First-principles data

DFT (LDA) predicts that the (0001) facet of trigonal Pt2ZnGe2 (P-3m1) (10.3 Å slab) (remark: doubtful: it includes the strain energy of another functional's geometry) has a surface energy σ of 0.8 J m⁻².

DFT (PBEsol) predicts that the (001) facet of tetragonal HfPd4Au4 (I4/mmm) (7.8 Å slab) has an electronic DOS in a window of about ±0.2 eV centered on the Fermi energy of 0.441 states/eV per atom.

hybrid DFT (HSE06) gives a neutral vanadium-on-Sr antisite in monoclinic SrAgVO4 (P2_1/m) (28-atom host supercell) (remark: doubtful: the moment doesn't fit the electron count, so bands are partly filled on this k-mesh) a theoretical maximum bandgap in the neighbourhood of the Fermi energy of 1.407 eV, a theoretical ε(lowest unoccupied) − ε(highest occupied) of 0.000 eV, a M_tot per cell of 2 Bohr magnetons and a max. atomic spin moment m_s of 1.433 Bohr magnetons.

hybrid DFT (HSE06) predicts that the (100) facet of tetragonal Zr2TiGa2 (P4/mbm) (10.5 Å slab) (remark: doubtful: it includes the strain energy of another functional's geometry) has a surface energy σ of 2.2 J m⁻².